DFT results

With SevenNet-l3i5 (machine-learned potential), we obtain for Ca2Zr2SO5 [Pmn21] a bulk modulus K of 115 GPa.

Calculations on Cd4HgTeSe4 [Cm] with PET-OMat-S+D3(BJ) (machine-learned potential) yield a bulk modulus K of 47 GPa.

With PBE+D3(BJ), we obtain for MoSeS [P-3m1] a cell length a of 3.210 Å and a c-axis lattice parameter of 24.80 Å.

With r2SCAN meta-GGA, we obtain for Y2BiSb [P4/mmm] a mean atomic volume of 30.7 Å³ per atom.